| formula | space group | method | result |
|---|---|---|---|
| NaHg₂AlF₈ | C2/m | r2SCAN+SOC | valence spin splitting 0.00 meV; valence spin splitting coefficient α 0.00 eV Å; conduction spin splitting 0.00 meV; conduction spin splitting coefficient α 0.00 eV Å |
| RbTl₂BSe₃ | P2₁/m | r2SCAN+SOC | valence spin splitting 0.00 meV; valence spin splitting coefficient α 0.00 eV Å; conduction spin splitting 0.00 meV; conduction spin splitting coefficient α 0.00 eV Å |
| K2Sr(SeO4)2 | R-3m | r2SCAN+SOC | valence spin splitting 0.00 meV; valence spin splitting coefficient α 0.00 eV Å; conduction spin splitting 0.00 meV; conduction spin splitting coefficient α 0.00 eV Å |
| Na₂Cd(SO₄)₂ | C2/c | r2SCAN+SOC | valence spin splitting 0.00 meV; valence spin splitting coefficient α 0.00 eV Å; conduction spin splitting 0.00 meV; conduction spin splitting coefficient α 0.00 eV Å |
| Li₃Ag₃P₂S₈ | P1 | r2SCAN+SOC | valence spin splitting 4 meV; valence spin splitting coefficient α 0.08 eV Å; conduction spin splitting 0.00 meV |
| Ag₂TiF₆ | P4₂/mnm | r2SCAN+SOC | valence spin splitting 0.00 meV; valence spin splitting coefficient α 0.00 eV Å; conduction spin splitting 0.00 meV; conduction spin splitting coefficient α 0.00 eV Å |
| Y3BiO7 | P-1 | r2SCAN+SOC | valence spin splitting 0.00 meV; valence spin splitting coefficient α 0.00 eV Å; conduction spin splitting 0.00 meV; conduction spin splitting coefficient α 0.00 eV Å |
| La(SeO3)Cl | Pnma | r2SCAN+SOC | valence spin splitting 0.00 meV; valence spin splitting coefficient α 0.00 eV Å; conduction spin splitting 0.00 meV; conduction spin splitting coefficient α 0.00 eV Å |
| novgorodovaite (Ca₂(C₂O₄)Cl₂·2H₂O) | - | r2SCAN+SOC | valence spin splitting 0.00 meV; valence spin splitting coefficient α 0.00 eV Å; conduction spin splitting 0.00 meV; conduction spin splitting coefficient α 0.00 eV Å |
| NaSCN | Pnma | r2SCAN+SOC | valence spin splitting 0.00 meV; valence spin splitting coefficient α 0.00 eV Å; conduction spin splitting 0.00 meV; conduction spin splitting coefficient α 0.00 eV Å |
| ScPO₄·2H₂O | P2₁/c | r2SCAN+SOC | valence spin splitting 0.00 meV; valence spin splitting coefficient α 0.00 eV Å; conduction spin splitting 0.00 meV; conduction spin splitting coefficient α 0.00 eV Å |
| CsHgScCl₆ | P312 | r2SCAN+SOC | valence spin splitting 14 meV; valence spin splitting coefficient α 0.12 eV Å; conduction spin splitting 0.00 meV |
| ZnGeTeO₆ | P3̄1c | r2SCAN+SOC | valence spin splitting 0.00 meV; valence spin splitting coefficient α 0.00 eV Å; conduction spin splitting 0.00 meV; conduction spin splitting coefficient α 0.00 eV Å |
| RbYMgBr6 | P-31c | r2SCAN+SOC | valence spin splitting 0.00 meV; valence spin splitting coefficient α 0.00 eV Å; conduction spin splitting 0.00 meV; conduction spin splitting coefficient α 0.00 eV Å |
| ordered Sn₀.₅Ge₀.₅Te | Pnma | r2SCAN+SOC | valence spin splitting 0.00 meV; valence spin splitting coefficient α 0.00 eV Å; conduction spin splitting 0.00 meV; conduction spin splitting coefficient α 0.00 eV Å |
| Tl₂PdI₄ | P4/mmm | r2SCAN+SOC | valence spin splitting 0.00 meV; valence spin splitting coefficient α 0.00 eV Å; conduction spin splitting 0.00 meV; conduction spin splitting coefficient α 0.00 eV Å |